DFT results

crystal & case & functional & remark & ΔH$_{diss}$(298 K) of the bond [kJ mol⁻¹] \\
\hline
gas-phase reaction SeH(OMe) → SeH + OMe & - & CCSD(T)//PBE0-D3(BJ) & not checked against measurements & 213.8 \\
gas-phase reaction Sc(dmamp)3 → Sc(dmamp)2 + dmamp & dmamp: 1-dimethylamino-2-methyl-2-propoxo & r²SCAN-D4//PBE0-D3(BJ) & not checked against measurements; the functionals disagree widely & 480.9 \\